First-principles data

We ran DFT-HSE06 on Sb1 Sc2 Se1(11-20) (No. 187) (9.8-Å-thick slab) and found that its density of electronic states g(E) within roughly 0.2 eV on either side of the Fermi level is 0.355 states/eV per atom. When Co3 Fe1 Ga2(110) (No. 123) (4.0-Å-thick slab) is calculated with DFT-PBEsol, the density of electronic states g(E) within roughly 0.2 eV on either side of the Fermi level is 1.270 states/eV per atom, the spin polarisation near the Fermi level is -59.92 % and the largest atomic spin magnetic moment is 2.708 μ_B.